* germanium at the coincidence-lattice interface of ruthenium (0001) with the nitrogen-terminated (111) face of TiN, most stable site, solute coverage 1 atom per 1.01 nm², 16:13 coincidence cell, 13.9° rotation, TiN strained 0.3% and 0.3%: DFT-r2SCAN (remark: an idealized interface, with no sites tried inside the TiN) shortest Ge-N distance from the solute 1.95 Å, shortest Ge-Ru distance from the solute 2.63 Å, Bader charge of the Ge solute 0.58 e, Voronoi volume of the Ge solute 13.1 Å³